Q: What does DFT-HSE06 give for the Ga_{As}-As_{Ga} associate in zinc blende GaAs (charge +1, spin 1/2, about Cs symmetry, nucleus: As with 4 Ga at 2.44 to 2.48 Å, 3.98 Å from the atom with the most spin, mean of 2 alike) (remark: probably depends on the cell's size; sensitive to the k-mesh; the isotropic part lacks core polarization; in a test radical the isotropic part was over 25% off the all-electron value)?
A: The principal ⁷⁵As hyperfine value (smallest in size) is 17.9 MHz, the principal ⁷⁵As hyperfine value (middle in size) is 20.2 MHz and the principal ⁷⁵As hyperfine value (largest in size) is 99.9 MHz.